crystal  space group  system  method  remark  result
KLaTi2O6  P4/mmm  -  SevenNet-0 (machine-learned potential)  -  energy relative to the Amm2 order 24.13 meV/atom
orthorhombic W₃GeSi₅  Imm2  -  WC  doubtful: it includes the strain energy of another functional's geometry  formation energy -0.3 eV per atom
cubic Cd₂AgZn  Fm3̄m  -  GGA-PBE  without LO-TO splitting  highest zone-center phonon frequency 119 cm⁻¹
Ir2Si  P63/mmc  -  r2SCAN meta-GGA  -  density of states within about 0.2 eV of the Fermi level 0.470 states/eV per atom
cubic Sc₄MgZnS₈  F4̄3m  -  GGA-PBEsol  -  computed band gap 0.9 eV
cubic LiPdSn₂  Fm3̄m  constrained to the LiPdGa₂ lattice  WC  -  density of states within about 0.2 eV of the Fermi level 0.341 states/eV per atom; mean Fermi velocity 8.283 10⁵ m/s
HfSiC2  R3m  -  PET-MAD-S 1.6 (machine-learned potential)  without LO-TO splitting  highest zone-center phonon frequency 809 cm⁻¹
tetragonal Nb₃Mo₃C₄  P4mm  +1.6% (001) biaxial strain, out-of-plane dimension fixed  r2SCAN meta-GGA  -  mean distance to the nearest neighbour 2.103 Å; shortest distance from Nb to its first shell of neighbours 2.115 Å; longest distance from Nb to its first shell of neighbours 2.251 Å
rock-salt InN  Fm-3m  on the lattice of ZrN  GGA-PBE  -  shear modulus (Hill average) 118.4 GPa; Young's modulus (Hill average) 301.5 GPa; elastic constant C11 363.7 GPa; elastic constant C12 150.4 GPa; elastic constant C44 127.0 GPa; Poisson's ratio (Hill average) 0.273
triclinic ScInSiGeO₇  P1  +2.4% (001) biaxial strain, out-of-plane dimension fixed  GGA-PBEsol  -  hole mass (harmonic mean over directions) 2.145 m_e; mean in-plane stress, positive in tension 7.068 GPa
cubic indium monobismuthide  F4̄3m  (110) biaxial strain, ε = -1.6%  r2SCAN meta-GGA  doubtful  density of states within about 0.2 eV of the Fermi level 0.061 states/eV per atom
orthorhombic WGeSi  Amm2  under uniaxial strain of +1% in the [010] direction  LAK  doubtful  density of states within about 0.4 eV of the Fermi level 0.117 states/eV per atom